Crystal & Symmetry & Case & Theory & Remark & Result \\
\hline
Hf2PS2Cl & Pm & nanosheet, 2-layer & HSE06@PBE & doubtful & electron affinity 4.88 eV \\
ZnHgCd4Se3Te3 & Cm & - & Stillinger-Weber (force field) & - & transverse speed of sound in a polycrystal 1.949 km/s; elastic Debye temperature 209.0 K \\